DFT results

β-MnS by r²SCAN+rVV10 -> bulk elastic modulus 62 GPa; vs observed: MnS (alabandite, Fm-3m): bulk modulus = 72 GPa (powder, isothermal, static compression)
orthorhombic K$_{2}$Cu$_{2}$Te$_{5}$ [No. 63] by r2SCAN -> bulk elastic modulus 25 GPa
tetragonal NbCuGe [No. 129] by r2SCAN -> bulk elastic modulus 179 GPa
monoclinic Sr$_{4}$Cu$_{2}$O$_{7}$ [No. 14] by r²SCAN+U -> bulk elastic modulus 105 GPa